DFT results

Q: What does GGA-PBEsol give for Ti2VC3 (Immm)?
A: The bulk modulus B is 288 GPa.

Task: estimate the r2SCAN+D3(BJ) result for Zr2Nb2CN (P2/m).
Answer: bulk modulus B 196 GPa

Q: What does AM05 give for copper zinc chloride (Cu2ZnCl4) (#111)?
A: The bulk modulus B is 26 GPa.

Q: What does GGA-PBEsol give for CaScCu2Si2 (P-3m1)?
A: The bulk modulus B is 85 GPa.

Task: estimate the GGA-PBEsol result for zinc gallium tin nitride (ZnGa2SnN4) (#25).
Answer: bulk modulus B 162 GPa

Task: estimate the GGA-PBEsol result for Na1 O4 P1 Pt1 (#140).
Answer: bulk modulus B 39 GPa

Task: estimate the GGA-PBEsol result for intermetallic La2Zn4AlGa3 (#21).
Answer: bulk modulus B 81 GPa

Q: What does HSE give for rubidium beryllium arsenide (RbBeAs) (#187)?
A: The bulk modulus B is 40 GPa.